Calculated properties

- K3Tl2AuO2Te in P-4m2: DFT-PBEsol m_e* 0.60 m0
- monoclinic Li4CdN2 in C2/m, -2.4% (0001) biaxial strain: DFT-HSE06 (remark: doubtful) m_e* 0.56 m0
- cubic Ba2GaNbO6 in Fm-3m: DFT-r2SCAN (remark: doubtful) m_e* 1.72 m0
- C10H6N4O4 in Fmmm: DFT-r2SCAN (remark: doubtful) m_e* 1.49 m0
- orthorhombic CBr2Se4 in Pna2_1: rVV10 m_e* 0.45 m0
- monoclinic Cs2Hg2Br2I3Cl in Pm: DFT-HSE06 (remark: doubtful: it relaxed to a cell whose proportions differ from the given one's by over 8%) m_e* 0.54 m0
- rhombohedral InBiSe2 in R3m: DFT-HSE06 m_e* 0.24 m0
- trigonal In4TeSe2S in P3m1: PBEsol+D3(BJ) (remark: doubtful: the gap is so narrow that the bands may be inverted) m_e* 0.07 m0
- Sn2H2Cl4 in P21/c, at 1 GPa: rVV10 m_e* 1.19 m0
- C13H10N4O5 in C2, at 0.5 GPa: r2SCAN+D3(BJ)-ATM (remark: doubtful) m_e* 3.58 m0
- C6H12N2PdS4 in P-1: r2SCAN+D3(BJ) (remark: doubtful) m_e* 4.72 m0
- cubic Y2MnS4 in Fd-3m, +3% uniaxial strain parallel to [001]: DFT (LDA) m_e* 0.19 m0
- monoclinic C6H4BCl3N2Se in C2/m, 1.5 GPa: rVV10 m_e* 2.38 m0
- tetragonal BeZn4Te5 in I-4: DFT-PBEsol m_e* 0.11 m0
- monoclinic Mg2PbSnS4 in P2/m: DFT-PBEsol (remark: doubtful) m_e* 0.30 m0
- Pb5S2Se2Te in R3m: mTASK (remark: doubtful) m_e* 0.21 m0
- C2N2Se3 in Pnma, at 3 GPa: r2SCAN+D4 m_e* 0.61 m0
- tetragonal LiAlSe2 in I-42d: DFT-HSE06 m_e* 0.39 m0
- tetragonal K2Ga3 in I4/mmm: DFT-PBEsol (remark: doubtful: the gap is so narrow that the bands may be inverted) m_e* 0.24 m0
- Ag3P in Pm-3m: DFT-r2SCAN m_e* 0.29 m0
- orthorhombic InGaSSe in Pmn2_1, ε_biax = +2% in the (001) plane, all other strains zero: GLLB-SC (remark: doubtful) m_e* 0.46 m0
- InVO4 in Cmcm, +1% biaxial strain in the (001) plane: DFT-HSE06 m_e* 2.09 m0
- cubic Cd4STe3 in P-43m, in the Hg4STe3 lattice: DFT-r2SCAN m_e* 0.09 m0
- rhombohedral Pb3Cd2S5 in R3m: r2SCAN+rVV10 m_e* 0.27 m0